Compound	Theory	Hirshfeld charge on Sn in the product [e]	Hirshfeld charge on Si in the product [e]
insertion reaction SnCl₂ + SiHCl → Sn(SiHCl₂)Cl in the gas phase	ωB97X-D3(BJ)	0.34	0.19